Computed values

Cr2TeO6, (001) film, about 9 Å thick, with Se for the outermost O; DFT-PBEsol; work function Φ 4.69 eV
tantalum lead sulfide (Ta₃PbS₆) in P6₃/mcm, neutral lead-on-sulfur antisite defect (Pb_S), supercell size: 40 atoms; DFT-r2SCAN; mean outward NN displacement Δr around the defect 0.101 Å; maximum change in position of a host atom 0.373 Å
Mg3Zn8Al in R3m; MS-B86bl; near-Fermi-level density of states (DOS, window half-width ≈ 0.4 eV) 0.291 states/eV per atom
silver manganese oxide (AgMnO₄) in P2₁/c, (0 1 0) facet, thickness t = 12.5 Å; r²SCAN+rVV10 (remark: doubtful: it includes the strain energy of another functional's geometry); specific surface energy 0.42 J/m2
D019 Ti₃Sn(101̄0), thickness t = 15.2 Å; DFT-r2SCAN; calculated energy band gap 0.00 eV
VO2 in Cmcm, (010) surface, 10.4 Å film; DFT-r2SCAN; average nearest-neighbor distance 1.728 Å; geometric slab thickness excluding atomic radii 9.842 Å; smallest interatomic separation 1.617 Å
Nb-Rh compound NbRh in Pmma, (1 0 0) facet, thickness t = 20.4 Å; SG4; near-Fermi-level density of states (DOS, window half-width ≈ 0.2 eV) 0.781 states/eV per atom
ordered GaSe₀.₂₅S₀.₇₅ in C2/m, nanosheet, 1 monolayer; rVV10; me* 0.19 m0
francium nickel chloride (Fr₂NiCl₆) in Fm3̄m; HISS+SOC; me* 1.46 m0
magnesium cadmium zinc selenide (Mg₂Cd₃ZnSe₆) in Cm, neutral interstitial magnesium (Mgᵢ), supercell size: 36 atoms; DFT-r2SCAN; maximum change in position of a host atom 2.822 Å
Ba₄GeTeI₂ in P2/m; DFT (LDA) (remark: doubtful: it includes the strain energy of another functional's geometry); formation energy per atom -1.47 eV per atom
titanium nickel silicide (Ti₂Ni₃Si₄) in P2₁/c, substitutional zirconium on the titanium site (Zr_Ti), 1 out of 8; DFT-PBEsol; substitution energy -0.36 eV
CoSbO₄ in C2/c; DFT-r2SCAN; maximum atom-resolved spin moment 1.823 μB
Ti₆CSb₂ in P6̄2m, neutral interstitial antimony (Sbᵢ), supercell size: 27 atoms; optPBE-vdW; near-Fermi-level density of states (DOS, window half-width ≈ 0.4 eV) 0.760 states/eV per atom
Zr₆GeSb₂ in P31m; rev-vdW-DF2; near-Fermi-level density of states (DOS, window half-width ≈ 0.4 eV) 0.640 states/eV per atom
AgCu3Al2 in P3m1; EAM (force field); lowest zone-center optical phonon frequency (negative if imaginary) 43.12 1/cm